Simulation summary

Zr2As2Te (P21/m, No. 11) | r2SCAN+rVV10 | volume per atom 23.0 A^3/atom
LiSmO2 (Pnma, No. 62) | r2SCANh | calculated density 5.93 g/cc | decomposition energy (negative if stable) 19 meV atom⁻¹ [measured: LiSmO2 (δ, P21/c): density 6.64 g/cm³ (powder, from unit cell)]
BaFeSbSe4 (P21/c) | r2SCAN | formation enthalpy -0.93 eV/atom
Sm2SiO5 (C2/c, No. 15) | r2SCAN | calculated density 6.02 g/cc [measured: Sm2SiO5 (P21/c): density 6.36 g/cm³]
Co2Al (Pnma, No. 62), spin-unpolarized | r2SCAN | calculated density 7.31 g/cc | cohesive energy 4.42 eV/atom | DOS at E_F 1.136 per eV per atom
ZrMo2O7 (P21/c, No. 14), spin-unpolarized | r2SCAN+rVV10 | calculated band gap E_g 0.00 eV
FeRu2RhAl5 (Cmcm, No. 63) | r2SCAN | maximum on-site magnetic moment 2.29 Bohr magnetons | magnetic polarization J 0.00 T | absolute DOS spin polarization at E_F 0.00 % | energy change from FM to the most stable non-FM ordering -102 meV per magnetic atom
ScNiCuAl (F-43m, No. 216) | r2SCAN | modulus of elasticity in shear 55 GPa | Young's modulus E 144 GPa